Co4AlSi3 (Im-3m, no. 229)
functional: r2SCAN meta-GGA
mean surface energy of the equilibrium shape: 1.60 J/m²
flatness of the equilibrium shape: 1
elongation of the equilibrium shape: 1
formation energy of a 5 nm particle: -0.311 eV per atom

AlF3 (Cmcm)
functional: r2SCAN meta-GGA
remark: with most of the surface rearranged
mean surface energy of the equilibrium shape: 0.81 J/m²
share of the equilibrium shape on its main form of face: 57 %
flatness of the equilibrium shape: 1.24
elongation of the equilibrium shape: 1.23
sphericity of the equilibrium shape: 0.86
formation energy of a 5 nm particle: -3.776 eV per atom

Na3SbTe3 (P213, no. 198)
functional: r²SCAN+rVV10
mean surface energy of the equilibrium shape: 0.33 J/m²
share of the equilibrium shape on its main form of face: 45 %
flatness of the equilibrium shape: 1
elongation of the equilibrium shape: 1
sphericity of the equilibrium shape: 0.95
formation energy of a 5 nm particle: -0.686 eV per atom

CaCu2O4 (P42/mmc, no. 131)
functional: r2SCAN meta-GGA
remark: with most of the surface rearranged
mean surface energy of the equilibrium shape: 0.69 J/m²
share of the equilibrium shape on its main form of face: 38 %
flatness of the equilibrium shape: 1
elongation of the equilibrium shape: 1.44
sphericity of the equilibrium shape: 0.91
formation energy of a 5 nm particle: -1.291 eV per atom

CsNb3SnSb4 (P6/mmm, no. 191)
functional: r²SCAN+rVV10
mean surface energy of the equilibrium shape: 0.52 J/m²
share of the equilibrium shape on its main form of face: 57 %
flatness of the equilibrium shape: 3.46
elongation of the equilibrium shape: 1
sphericity of the equilibrium shape: 0.73
formation energy of a 5 nm particle: -0.219 eV per atom

Pt2In2Al (P-3m1)
functional: r2SCAN meta-GGA
mean surface energy of the equilibrium shape: 1.13 J/m²
share of the equilibrium shape on its main form of face: 30 %
flatness of the equilibrium shape: 1.06
elongation of the equilibrium shape: 1
sphericity of the equilibrium shape: 0.95
formation energy of a 5 nm particle: -0.569 eV per atom

KSrSc2Zn8 (P6/mmm, no. 191)
functional: r²SCAN+rVV10
mean surface energy of the equilibrium shape: 0.90 J/m²
share of the equilibrium shape on its main form of face: 44 %
flatness of the equilibrium shape: 2.09
elongation of the equilibrium shape: 1
sphericity of the equilibrium shape: 0.86
formation energy of a 5 nm particle: -0.094 eV per atom

KSc5S6 (P-3m1, no. 164)
functional: r2SCAN meta-GGA
mean surface energy of the equilibrium shape: 0.57 J/m²
share of the equilibrium shape on its main form of face: 84 %
flatness of the equilibrium shape: 1.2
elongation of the equilibrium shape: 1
sphericity of the equilibrium shape: 0.84
formation energy of a 5 nm particle: -1.982 eV per atom